Simulation summary

[DFT-r2SCAN] Ba2IrO3 (Immm, #71): E_form = -2.12 eV/atom
[DFT-r2SCAN] PtIn12V3O28 (P1, #1): total magnetic moment per atom = 0.00 μB per atom